Computed values

[r2SCAN on r2SCAN+rVV10 geometries] amorphous Si28B6P4O75 (BPSG, 3 B : 2 P : 14 Si), reaction B-O + H2O → B-OH + H-O of one molecule with one B-O bond, for cleavage of an individual 1.37 Å B–O bond chosen for a low-lying transition state, target B bearing 3 O, departing O shared by 1 B and 1 Si, bridging angle 123° (remark: barely checked against measurements; the glass is a bond-switching model; probably about 0.2 eV too low, to judge by coupled cluster on molecules): relative TS energy ΔETS (w.r.t. the gas-phase reactant and guest-free glass) = 0.63 eV, barrier height from the molecule's lowest-energy configuration adjacent to the bond = 1.14 eV
[rev-vdW-DF2//r2SCAN+rVV10] OH-terminated amorphous Ta2O5 (4.7 OH nm⁻²), reaction O-H* + MoO2Cl2 → O-MoO2Cl* + HCl at a full inhibitor layer of trimethoxy(propyl)silane (bound by Si(nPr)(OMe)3 + H* → SiC5H13O2* + CH4O; 1.6 per nm²), less one molecule per cell,, simulation cell cross-section 1.27 nm² (remark: not checked against measurements; an unconfirmed saddle; one patch of a glass that a learned potential made; the slab has a lower form): apparent barrier (transition state vs. separated reactants) = -0.38 eV, transition-state energy relative to the adsorbed state = 0.60 eV, change in transition-state energy on inhibition, inhibited minus uninhibited, most favourable site on each surface = 0.75 eV
[optB88-vdW//r2SCAN+rVV10] amorphous SiO2 with 4.1 OH per nm², reaction O-H* + MoF6 → O-MoF5* + HF at a full inhibitor layer of bis(dimethylamino)dimethylsilane (bound by SiMe2(NMe2)2 + H* → SiC4H12N* + C2H7N; 2.1 per nm²), less one molecule per cell,, 1.45 nm² cell (remark: not checked against measurements; one patch of a glass that a learned potential made; the reference layer relaxed to a lower form; the slab has a lower form): apparent barrier (transition state vs. separated reactants) = 0.47 eV, reaction energy to the adsorbed products, relative to the separated reactants = -0.37 eV, reaction energy to the fully separated products, referenced to the separated reactants = -0.04 eV
[optB88-vdW//r2SCAN+rVV10] bare ruthenium(0001), reaction Hf(NMe2)4 → Hf(NMe2)3* + NMe2* (Hf(NMe2)4 = tetrakis(dimethylamido)hafnium) at a full inhibitor layer of pivalic acid (bound by tBuCOOH → C5H9O2* + ½ H2; 3.8 per nm²), simulation cell cross-section 1.57 nm² (remark: not checked against measurements; from a constrained structure, not a true saddle): apparent barrier (transition state vs. separated reactants) = 4.44 eV, transition-state energy relative to the adsorbed state = 5.31 eV, change in transition-state energy on inhibition, inhibited minus uninhibited, most favourable site on each surface = 7.00 eV
[optB88-vdW//r2SCAN+rVV10] amorphous Si3N4 with 4.3×10¹⁴ cm⁻² NH2 and 4.3×10¹⁴ cm⁻² NH, reaction MoF6 → MoF5* + F* at a full inhibitor layer of acetic acid (bound by AcOH + NH2* → C2H3O2* + NH3; 4.3 per nm²), less one molecule per cell,, simulation cell cross-section 1.16 nm² (remark: not checked against measurements; its edge-sharing tetrahedra may be unusually reactive; one patch of a glass that a learned potential made; the slab has a lower form): apparent barrier (transition state vs. separated reactants) = -0.26 eV, transition-state energy relative to the adsorbed state = 0.52 eV, change in transition-state energy on inhibition, inhibited minus uninhibited, most favourable site on each surface = 0.34 eV, reaction energy to the adsorbed products, relative to the separated reactants = -1.24 eV
[rev-vdW-DF2//r2SCAN+rVV10] OH-terminated amorphous HfO2 (6.7 OH nm⁻²), reaction O-H* + Hf(MeCp)2Me2 → O-Hf(MeCp)Me2* + MeCpH (Hf(MeCp)2Me2 = dimethylbis(methylcyclopentadienyl)hafnium) at a full inhibitor layer of butanethiol (bound by BuSH + OH* → C4H9S* + H2O; 3.3 per nm²), less one molecule per cell,, simulation cell cross-section 1.19 nm² (remark: not checked against measurements; an unconfirmed saddle; one patch of a glass that a learned potential made): apparent barrier (transition state vs. separated reactants) = 0.58 eV, transition-state energy relative to the adsorbed state = 1.41 eV, change in transition-state energy on inhibition, inhibited minus uninhibited, most favourable site on each surface = 0.45 eV
[rev-vdW-DF2//r2SCAN+rVV10] OH-terminated amorphous Al2O3 (7.2 OH nm⁻²), reaction O-[C4H12NSi]* + MoO2Cl2 → O-MoOCl2(O[C4H12NSi])* at a full inhibitor layer of bis(dimethylamino)dimethylsilane (bound by SiMe2(NMe2)2 + H* → SiC4H12N* + C2H7N; 1.8 per nm²), less one molecule per cell,, simulation cell cross-section 1.11 nm² (remark: not checked against measurements; an unconfirmed saddle; one patch of a glass that a learned potential made; other bonds change too; the slab has a lower form): apparent barrier (transition state vs. separated reactants) = -0.11 eV, transition-state energy relative to the adsorbed state = 1.13 eV
[r2SCAN+rVV10] hydroxylated m-ZrO2(-111) slab carrying 4.5 bridging OH per nm², reaction O-[C4H12NSi]* + Zr(NMe2)4 → O-Zr(NMe2)3* + [C4H12NSi]NMe2* (Zr(NMe2)4 = tetrakis(dimethylamido)zirconium) at a full inhibitor layer of bis(dimethylamino)dimethylsilane (bound by SiMe2(NMe2)2 + H* → SiC4H12N* + C2H7N; 2.3 per nm²), less one molecule per cell,, simulation cell cross-section 1.33 nm² (remark: not checked against measurements; an unconfirmed saddle): apparent barrier (transition state vs. separated reactants) = 1.90 eV, transition-state energy relative to the adsorbed state = 3.98 eV
[optB88-vdW//r2SCAN+rVV10] bare molybdenum(110), reaction [C5H4N]* + Hf(NMe2)4 → NMe2* + [C5H4N]Hf(NMe2)3* (Hf(NMe2)4 = tetrakis(dimethylamido)hafnium) at a full inhibitor layer of pyridine (bound by pyridine → C5H4N* + ½ H2; 4.6 per nm²), simulation cell cross-section 1.54 nm² (remark: not checked against measurements; a structure isn't fully relaxed; from a constrained structure, not a true saddle): apparent barrier (transition state vs. separated reactants) = 3.19 eV, transition-state energy relative to the adsorbed state = 4.07 eV
[r2SCAN+rVV10] bare W(110), reaction HfCl4 → HfCl3* + Cl* at a full inhibitor layer of acetylacetone (enol) (bound by Hacac → C5H7O2* + ½ H2; 2.7 per nm²), 1.48 nm² cell (remark: not checked against measurements; from a constrained structure, not a true saddle; the top may be a constrained point on the way into the layer): apparent barrier (transition state vs. separated reactants) = 0.25 eV, change in transition-state energy on inhibition, inhibited minus uninhibited, most favourable site on each surface = 3.27 eV
[optB88-vdW//r2SCAN+rVV10] bare (100) face of TiN, reaction [C2H6N]* + Mo(C6H6)2 → [C2H6N]Mo(C6H6)* + C6H6 at a full inhibitor layer of bis(dimethylamino)dimethylsilane (bound by SiMe2(NMe2)2 → SiC4H12N* + C2H6N*; 1.1 per nm²), simulation cell cross-section 1.78 nm² (remark: not checked against measurements; a structure isn't fully relaxed; from a constrained structure, not a true saddle; the true top may be higher): apparent barrier (transition state vs. separated reactants) = 1.25 eV
[r2SCAN on r2SCAN+rVV10 geometries] amorphous Si2N2O, reaction Si-O + H2 → Si-H + H-O of one molecule with one Si-O bond, at one 1.6 Å bond picked as typical, with the attacked Si bonded to 3 O and 1 N, and the leaving O to 2 Si at an angle of 145° to the bond (remark: barely checked against measurements; a learned potential made the glass; other bonds change too; probably about 0.2 eV too low, to judge by coupled cluster on molecules; the attacked bond doesn't fully break): relative TS energy ΔETS (w.r.t. the gas-phase reactant and guest-free glass) = 3.05 eV, barrier height from the molecule's lowest-energy configuration adjacent to the bond = 2.99 eV
[r2SCAN on r2SCAN+rVV10 geometries] OSG network (SiCOH) of composition Si32C16O48H32 whose bridging units are 25% CH2, reaction Si-O + H2O → Si-OH + H-O of one molecule with one Si-O bond, lowest value found among bonds of this type (remark: barely checked against measurements; the glass is a bond-switching model; probably about 0.2 eV too low, to judge by coupled cluster on molecules): relative TS energy ΔETS (w.r.t. the gas-phase reactant and guest-free glass) = 0.94 eV
[PBE0-D3(BJ) on r2SCAN+rVV10 geometries] amorphous phase of TiO2, reaction Ti-O + H2O → Ti-OH + H-O of one molecule with one Ti-O bond, attack at the Ti of one TiO5 unit, 1.82 Å bond picked for low final-state energy, leaving O shared by 2 Ti with a bridging angle of 146° (remark: barely checked against measurements; a learned potential made the glass; other bonds change too; probably about 0.2 eV too low, to judge by coupled cluster on molecules; the search is unsure in glasses with a metal; the attacked bond doesn't fully break): relative TS energy ΔETS (w.r.t. the gas-phase reactant and guest-free glass) = 0.61 eV, barrier height from the molecule's lowest-energy configuration adjacent to the bond = 0.36 eV
[rev-vdW-DF2 on r2SCAN+rVV10 geometries] hydrogenated amorphous silicon carbonitride (SiCN:H) with 39% H (modelled as Si36N22C28H54), reaction Si-CH3 + HCl → Si-Cl + CH4 of one molecule with one Si-CH3 bond, at one 1.87 Å bond picked as typical, with the attacked Si bonded to 4 C, and the leaving C to 3 H and 1 Si at angles of 111°, 111° and 112° to the bond (remark: barely checked against measurements; the glass is a bond-switching model; probably about 0.2 eV too low, to judge by coupled cluster on molecules; a higher saddle may lie on the way): relative TS energy ΔETS (w.r.t. the gas-phase reactant and guest-free glass) = 1.40 eV, barrier height from the molecule's lowest-energy configuration adjacent to the bond = 2.00 eV
[r2SCAN+rVV10] stepped (000-1) surface of 4H-SiC (bilayer step height), all other surface sites capped by H, reaction N2(g) → N2* (addition to dangling bonds; one N atom bonds to each site) at two neighbouring atoms of a step's edge (bare Si and bare Si), periodic surface cell, 2.62 nm² (remark: this method missed its lab check on barriers; a spin crossing wasn't calculated; a structure isn't fully relaxed; its electronic state is in doubt): apparent activation energy (TS relative to the separated reactants) = 0.04 eV
[r2SCAN+rVV10] clean C54-TiSi2(001), reaction Hf(NMe2)4 → C8H23HfN4* + H* (by C-H scission; Hf(NMe2)4 = tetrakis(dimethylamido)hafnium) at a full inhibitor layer of butanal (bound by butanal → C4H7O* + H*; 3.8 per nm²), simulation cell cross-section 1.57 nm² (remark: not checked against measurements; an unconfirmed saddle; the inhibitors move aside, over an unknown barrier; the slab has a lower form): apparent barrier (transition state vs. separated reactants) = 0.08 eV, transition-state energy relative to the adsorbed state = 1.07 eV, change in transition-state energy on inhibition, inhibited minus uninhibited, most favourable site on each surface = 2.54 eV
[r2SCAN+rVV10] amorphous SiO2 with one OH group to six Si (modelled as Si36O75H6), reaction Si-OH + HCl → Si-Cl + H2O of one molecule with one Si-OH bond, at one 1.62 Å bond picked as typical, with the attacked Si bonded to 4 O, and the leaving O to 1 H and 1 Si at an angle of 114° to the bond (remark: barely checked against measurements; the glass is a bond-switching model; probably about 0.2 eV too low, to judge by coupled cluster on molecules; the highest of 2 saddles): relative TS energy ΔETS (w.r.t. the gas-phase reactant and guest-free glass) = 0.89 eV, barrier height from the molecule's lowest-energy configuration adjacent to the bond = 1.40 eV
[rev-vdW-DF2 on r2SCAN+rVV10 geometries] amorphous Si4O5N2, reaction Si-N + H2O → Si-OH + H-N of one molecule with one Si-N bond, at one 1.75 Å bond picked for a low transition state, with the attacked Si bonded to 2 O and 2 N, and the leaving N to 3 Si at angles of 115° and 129° to the bond (remark: barely checked against measurements; a learned potential made the glass; probably about 0.2 eV too low, to judge by coupled cluster on molecules; the attacked bond doesn't fully break): relative TS energy ΔETS (w.r.t. the gas-phase reactant and guest-free glass) = 0.03 eV, barrier height from the molecule's lowest-energy configuration adjacent to the bond = 0.62 eV
[rev-vdW-DF2//r2SCAN+rVV10] bare copper(111), reaction Ru(tmm)(CO)3 → Ru(tmm)(CO)2* + CO* (Ru(tmm)(CO)3 = tricarbonyl(trimethylenemethane)ruthenium) at a full inhibitor layer of 1,3-dimethylimidazol-2-ylidene (bound by IMe → C5H7N2* + ½ H2; 3.4 per nm²), simulation cell cross-section 1.48 nm² (remark: not checked against measurements; an unconfirmed saddle): apparent barrier (transition state vs. separated reactants) = 1.39 eV, transition-state energy relative to the adsorbed state = 1.75 eV, change in transition-state energy on inhibition, inhibited minus uninhibited, most favourable site on each surface = 1.45 eV
[optB88-vdW//r2SCAN+rVV10] bare WC(0001), ending in W, reaction SiMe3(NMe2) → SiC4H12N* + CH3* (SiMe3(NMe2) = (dimethylamino)trimethylsilane), simulation cell cross-section 0.88 nm² (remark: r2SCAN+rVV10 missed its lab check on barriers): apparent barrier (transition state vs. separated reactants) = -0.44 eV
[HSE06-D3(BJ)//r2SCAN+rVV10 with a CCSD(T) cluster correction] Si(100)-(2×1), with one Cl on each dimer atom, etch step (*Ge)2SiCl2 + Cl(g) → (*Ge)SiCl3 + *Ge• (Cl• breaking the Si-Ge back bond, from the Si side; once the site has reacted with 1 Cl2; Ge in place of two of the site's Si neighbours), 1.18 nm² cell (remark: this method missed its lab check on barriers; includes the strain of a crowded layer; semilocal DFT tends to lower or remove radicals' barriers; the path was followed in a higher electronic state; the saddle may be that of another motion; without the halogen atom's spin-orbit coupling): energy of the transition state relative to the isolated reactants = -0.15 eV